DFT results

A two-dimensional crystal of Se6SnTaZr (Cm, no. 8) (1L) was studied in r²SCAN (remark: doubtful), where its WF equals 5.36 eV.

Within r²SCAN, the AlCa2Zn3 (10-10) surface (P63/mmc, no. 194) (9.6-Å-thick slab) is found to have a WF of 2.82 eV.

the GeNi2Zn2 (10-10) surface (P-3m1, no. 164) (13.6-Å-thick slab) was studied in rev-vdW-DF2, where its WF equals 4.61 eV.

Within MGGAC, the Ni4Ru (110) surface (I4/m, no. 87) (11.9-Å-thick slab) is found to have a WF of 4.75 eV.

Within WC, the HfNTi2 (100) surface (Cmmm, no. 65) (11.4-Å-thick slab) is found to have a WF of 4.19 eV.

Within r²SCAN, the Ga5Ni4Ru (110) surface (P4/mmm, no. 123) (6.2-Å-thick slab) is found to have a WF of 4.81 eV.

Within HSE06, the (010) surface of La2NiSn4 (Amm2) (4.5 Å film) is found to have a WF of 3.25 eV.

Within r²SCAN+SOC, the CaPt5Y4 (101) surface (P4/mmm, no. 123) (13.5-Å-thick slab) is found to have a WF of 3.66 eV.

A (10-10) film of La2Ir (about 11 Å thick, with Ce for the outermost La) was studied in PBEsol+SOC, where its WF equals 2.74 eV.

the MoTaW2 (110) surface (P4mm, no. 99) (9.0-Å-thick slab) was studied in r²SCAN+D3(BJ)-ATM, where its WF equals 4.71 eV.

the Au5InY4 (110) surface (P4/mmm, no. 123) (5.0-Å-thick slab) was studied in PBEsol, where its WF equals 3.46 eV.

Within WC, the Pd3W (100) surface (I4/mmm, no. 139) (3.8-Å-thick slab) is found to have a WF of 4.96 eV.

Within r²SCAN+SOC, the Nb8Ta (100) surface (I4/mmm, no. 139) (9.8-Å-thick slab) is found to have a WF of 3.56 eV.

the GeLa6Te5 (010) surface (C2/m, no. 12) (13.5-Å-thick slab) was studied in HSE06, where its WF equals 2.79 eV.

As on the S site (As_S) (next to 2 Mo and 1 V) in a sheet of MoS4V (substitution level 1/24) was studied in PBEsol (remark: doubtful), where its WF equals 5.89 eV.

the CGaV2 MAX phase (10-10) surface (12.6-Å-thick slab) was studied in PBEsol, where its WF equals 3.99 eV.

the AlZn (110) surface (P4/mmm, no. 123) (7.9-Å-thick slab) was studied in rev-vdW-DF2, where its WF equals 4.51 eV.

Within LDA, the CaPb (110) surface (P4/mmm, no. 123) (10.1-Å-thick slab) is found to have a WF of 3.15 eV.

the In3Rh2Sc3 (10-10) surface (P-62m, no. 189) (19.2-Å-thick slab) was studied in PBEsol, where its WF equals 3.53 eV.

Within r²SCAN+D4, the Ag5Al (010) surface (Cmmm, no. 65) (12.1-Å-thick slab) is found to have a WF of 4.14 eV.

the In2Ti (100) surface (Cmmm, no. 65) (8.5-Å-thick slab) was studied in PBEsol, where its WF equals 4.32 eV.

Within PBEsol, the Pb6S2SeTe3 (010) surface (C2/m, no. 12) (6.6-Å-thick slab) is found to have a WF of 4.34 eV.

the AuCa2Sr (010) surface (Pnma, no. 62) (5.0-Å-thick slab) was studied in r²SCAN, where its WF equals 2.57 eV.

Within PBEsol, the Mn2RuSn (110) surface (F-43m, no. 216) (4.3-Å-thick slab) is found to have a WF of 4.37 eV.

the Al4CoIrRh2 (11-20) surface (R-3m, no. 166) (10.4-Å-thick slab) was studied in HSE06, where its WF equals 4.93 eV.

Within LDA, the AuMgSr2 (110) surface (P4/mmm, no. 123) (16.1-Å-thick slab) is found to have a WF of 2.84 eV.

Within HSE06, the As2SiTi3Zr3 (10-10) surface (P-62m, no. 189) (12.0-Å-thick slab) is found to have a WF of 3.65 eV.

Within LDA, the NZr2 (10-10) surface (P-3m1, no. 164) (11.3-Å-thick slab) is found to have a WF of 2.50 eV.

the O4PtSn (010) surface (Cmmm, no. 65) (13.2-Å-thick slab) was studied in PBEsol (remark: doubtful), where its WF equals 6.12 eV.

Within r²SCAN+D3(BJ)+SOC, the (11-20) surface of Sc2PAs (R-3m) (7.5 Å film) is found to have a WF of 4.22 eV.

the InPt2Y2 (100) surface (P4/mbm, no. 127) (15.4-Å-thick slab) was studied in PBEsol, where its WF equals 3.30 eV.

Within HSE12s, the HfP2Sc (10-10) surface (R-3m, no. 166) (10.6-Å-thick slab) is found to have a WF of 4.18 eV.